{"compound": "the reaction H2O2* → 2 OH* on Ir(111) precovered with 2.5 Me-amd per nm²", "system": "1.61 nm² cell, Me-amd: N,N'-dimethylacetamidinate", "method": "rev-vdW-DF2", "remark": "this method missed its lab check on clean surfaces' barriers; any barrier to entering the layer is left out", "energy of the activated complex relative to the reactant in the gas phase [eV]": -0.73}
{"compound": "aqueous F⁻ attack breaking the Si-O bond of Si(CH2NH2)(OH)2-OSiH3 (cluster model of a low-k dielectric film or a silane monolayer)", "system": "associative pathway, 3 additional explicit waters, etchant concentration 1 mol/L", "method": "LC-ωPBE-D3(BJ)/SMD//B3LYP-D4", "remark": "this method missed its lab check; the change with temperature is unreliable", "log10 of the reaction rate per bond in 1/s from the Eyring equation at 80 °C with 1 M etchant": 1.2}
{"compound": "amorphous indium-zinc oxide (5:1 In:Zn)", "system": "O atom (bonded to 4 In at 2.14 to 2.27 Å), melt-quench model no. 3, without defects", "method": "LAK on r²SCAN geometries", "remark": "such values missed their lab check; a learned potential made the glass", "¹⁷O quadrupolar coupling constant C_Q [MHz]": 1.50}
{"compound": "In2O3 in the amorphous phase", "system": "O atom (neighbours In at 2.01 Å (which has 6 O), In at 2.10 Å (5 O), In at 2.14 Å (6 O)), melt-quench model no. 5, without defects", "method": "r²SCAN ΔSCF", "remark": "not checked against measurements; a learned potential made the glass", "O 1s core-level binding energy shift relative to the O average in the defect-free film [eV]": -0.08}
{"compound": "gaseous BiF5", "system": "name: bismuth pentafluoride", "method": "binary-encounter-Bethe (BEB) theory on G0W0 levels//ωB97X-D3(BJ)", "remark": "not checked against measurements", "k_ion (Maxwellian electrons, k_BT = 2 eV) [m³/s]": 1.8e-17, "k_ion (Maxwellian electrons, k_BT = 3 eV) [m³/s]": 3.5e-16, "k_ion (Maxwellian electrons, k_BT = 5 eV) [m³/s]": 4.4e-15, "k_ion (Maxwellian electrons, k_BT = 10 eV) [m³/s]": 3.7e-14}
{"compound": "zirconium diboride (ZrB2)", "space_group": "P6/mmm", "system": "iron diffusion by exchange with a vacancy, substitutional on the Zr site, paired with V_Zr", "method": "DFT (r2SCAN)", "remark": "not checked against measurements; may not be converged with the cell's size", "vacancy–solute binding energy, positive for attraction [eV]": 0.00}
{"compound": "acetic acid adsorbed on bare monoclinic ZrO2(001)", "system": "non-dissociative adsorption, θ = 0.93 nm⁻²", "method": "r²SCAN+rVV10", "remark": "the surface is metastable, as it has a lower form; a bond of the surface opens", "deformation energy of the substrate [eV]": 1.43, "E_def(adsorbate) [eV]": 2.69, "interaction term of the adsorption energy, with adsorbate and surface in their deformed geometries [eV]": -6.87, "dispersion component of the adsorption energy from the nonlocal correlation functional [eV]": -0.37}
{"compound": "wurtzite GaN", "space_group": "P63mc", "system": "S on N's site next to a vacancy of Ga, net spin 2 μB at charge 0 and 1 μB at charge -1", "method": "DD-r²SCAN + one-dimensional multiphonon theory with HSE06 coupling", "remark": "from an extrapolated curve; other routes probably dominate; such values missed their lab check badly, and real capture can be far faster", "σ_p(T = 300 K) for direct multiphonon capture of a hole at a defect of charge -1 [cm²]": 5.7e-20}
{"compound": "Si_N near the Si3N4/GaN polar-face interfaces", "system": "3.9 Å into the GaN from its (0001) gallium-face interface with Si3N4 (interface 1)", "method": "DFT (r2SCAN)", "remark": "one site in one model; a metastable level in HSE06; the same calculation in HSE06 missed its lab check", "E(0/-1) − E_V, with E_V of GaN [eV]": 1.42}
{"compound": "the reaction CH3C(O)2CHC(C)O* → CH3C(O)2CHCO* + C* on Rh(100)", "method": "optB88-vdW//rev-vdW-DF2", "remark": "the same calculation in rev-vdW-DF2 missed its lab check", "forward activation barrier from the adsorbed reactant [eV]": 0.88}
{"compound": "germanium (Ge)", "system": "complex formed by substitutional sulfur and substitutional sulfur, at the measured lattice, charge +2, atom: S with 3 Ge at 2.38 to 2.39 Å, part of the defect", "method": "PBEsol ΔSCF on r²SCAN geometries", "remark": "such values missed their lab check, which had only other elements; one k-point can split like atoms by about 0.3 eV; less sure, as charge may have moved towards the hole", "ΔE_B(S 2p) relative to S_Ge (q = 0) [eV]": 0.45}
{"compound": "monoclinic HfO2", "space_group": "P21/c", "system": "Ti on Hf's site next to Y on Hf's site, in its lowest form at each charge", "method": "DD-r²SCAN", "remark": "the pair may not be bound; the supercell may bias an open shell's anisotropy; not checked against measurements", "biaxial strain coefficient of the formation energy ((001) plane, tensile strain positive) in charge state -3, Fermi energy at the valence-band maximum [meV/%]": -279, "slope of defect formation energy vs. tensile strain, uniaxial stress along [100], charge -3, Fermi level at the valence band edge [meV/%]": -215}
{"compound": "4H-silicon carbide", "system": "complex formed by an arsenic-for-silicon substitution and silicon on the carbon site, 4H polytype, charge 0, spin 1/2, on the hexagonal site of C and the quasi-cubic site of Si, about Cs symmetry, nucleus: C with 4 Si at 1.87 to 1.90 Å, 3.38 Å from the atom with the most spin", "method": "r²SCAN on HSE06 geometries", "remark": "this charge is never the stable one", "integrated spin magnetization in the atom's Voronoi volume [electrons]": 0.008}
{"compound": "near-interfacial N_Si defect with H incorporated in Si3N4-on-Si(001)", "system": "4.3 Å deep in Si, measured from interface 1", "method": "HISS", "remark": "one site in one model; not checked against measurements", "energy gain on capture of a free H atom (positive if bound) without change of the charge state +1 [eV]": 2.04, "energy required to remove H as a free atom with E_F at the top of the Si valence band [eV]": 2.58}
{"compound": "isolated Bi adatom on Au(111)", "method": "transition-state theory on RPBE with r²SCAN+rVV10's prefactor", "remark": "the same calculation in r2SCAN+rVV10 missed its lab check on barriers; only a scale, as the barrier is under 3 kT", "single-path hopping rate in the most favorable direction at 400 °C [s⁻¹]": 1.3e+11}
{"compound": "interstitial In near the interface of amorphous Al2O3 on amorphous InGa3Zn2O8", "system": "3.8 Å into the amorphous InGa3Zn2O8 from interface 1, bonded to 5 O at charge +3", "method": "HISS", "remark": "one site in one model; shallow levels aren't counted; includes a wider rearrangement of the stack; the defect moves or rebonds away from this site", "most stable charge state over the full E_F range of the a-InGa3Zn2O8 bandgap [e]": 3}
{"compound": "AlOs", "space_group": "Pm-3m", "system": "yttrium diffusion by exchange with a vacancy, substitutional on the Os site, paired with V_Os", "method": "DFT (r2SCAN)", "remark": "not checked against measurements; an upper bound; activation energies built on it missed their lab check", "3D migration barrier [eV]": 2.79, "highest saddle-point energy for solute jumps, relative to the most stable solute–vacancy pair [eV]": 1.01}
{"compound": "the reaction AlH(CH3)2* → Al(CH3)2* + H* on Al-terminated RuAl(100) precovered with 1.9 PF3 per nm²", "system": "1.07 nm² cell", "method": "RPBE//rev-vdW-DF2", "remark": "this method puts whole depositions too far uphill; it may split as it lands", "reaction energy relative to isolated adsorbed species, without coadsorbate interactions [eV]": 0.47}
{"compound": "(0001)-oriented AlN with three-quarters of a monolayer of fluorine atoms, referenced to the topmost aluminum layer", "system": "surface Al atom (bonded to F and 3 N; 1.7 Å below the adsorbate-free surface's top heavy atom; one of 3 alike) beside intact adsorbed pyridine, at a coverage of 1.00/nm²", "method": "r²SCAN+rVV10", "remark": "the slab has an unscreened polarization field; a bond of the surface opens", "Al-F bond distance [Å]": 1.66, "smallest bond length d(Al–N) [Å]": 1.90, "longest Al–N bond [Å]": 1.92}
{"compound": "gaseous OsO2F", "system": "name: fluorodioxoosmium", "method": "binary-encounter-Bethe (BEB) theory on Hartree-Fock orbitals with an ωB97M-V threshold", "remark": "not checked against measurements; its ionization threshold is unsure", "electron-impact total ionization cross section (TICS) at 12 eV [Å²]": 0.0474}
{"compound": "α-cristobalite SiO2(101) with 4.9 single silanols per nm²", "system": "reaction O-SiH3* + O → O-SiH2* + OH (hydrogen abstraction by a radical; following O-H* + SiH3(NiPr2) → O-SiH3* + HNiPr2; the grafted Si is bonded to one O of the surface), 1.63 nm² cell", "method": "r²SCAN+rVV10", "remark": "not checked against measurements; no saddle was found", "energy barrier from the path's initial state [eV]": 0.00, "overall E_a (max. rise from any state to a later state, incl. desorption) [eV]": 0.52}
{"compound": "perovskite BaTiO3 with 2 Y for Ti and 1 O vacancy in 8 formula units", "system": "lowest arrangement found, stress-free, space group P1, pseudocubic axes a ≤ b ≤ c", "method": "r²SCAN+rVV10", "remark": "this method missed its lab check", "fraction of the c-axis ionic permittivity due to the soft mode": 0.11}
{"compound": "a-In–Ga–Zn–O with cation ratio In:Ga:Zn = 4:1:1", "system": "In atom (bonded to 6 O at 2.10 to 2.58 Å), melt-quench model no. 6, without defects", "method": "LAK on r²SCAN geometries", "remark": "such values missed their lab check, which had only other elements; a learned potential made the glass", "¹¹⁵In quadrupolar coupling constant C_Q [MHz]": 256}
{"compound": "ordered Mg0.25Zn0.75Se", "space_group": "P-43m", "system": "boron-for-zinc substitution, ordered alloy", "method": "r²SCAN with HSE06 band edges", "remark": "a charge may not be stable; the host's gap may be too narrow; this method missed its lab check", "(+1/−1) level relative to the valence band maximum [eV]": 2.60, "(+1/−1) level's depth below the conduction band minimum [eV]": 0.04}